DFT results

We ran r²SCAN molecular dynamics on the recoil ejection of HCl from the surface of rearranged form of bare monoclinic HfO2(001), then modified (added HCl: 8.5 per nm²) (kick along the outward normal to the group HCl as a whole, which has no covalent bonds to the surface and whose Cl is outermost, 1.06 nm² cell at 0 K, one trajectory after a recoil of 0.1816 eV) and found that its force pulling the HCl fragment back toward the surface at 52.3 fs is 0.08 eV/Å and its force pulling the HCl fragment back toward the surface at 110.8 fs is 0.06 eV/Å.